DFT results

Crystal; Symmetry; System; Method; Remark; Result
tetragonal Ba4MgIn; P4/mmm; -; PET-MAD-S 1.6 (machine-learned potential); -; V/N 48.4 A^3/atom
tetragonal Ge4Si(0 0 1); I41/amd; H-terminated 14.0 Å slab; PBEsol; -; EA 3.74 eV
orthorhombic Ge2Sn2Se3Te; Amm2; -; HISS; doubtful: the k-points may have missed a band edge, or a crossing of bands; electron band mass 0.24 m0
Pt3In2Sb; Cmcm; (010) surface, 7.1 Å film; r²SCAN; -; E_surf 0.91 J/m2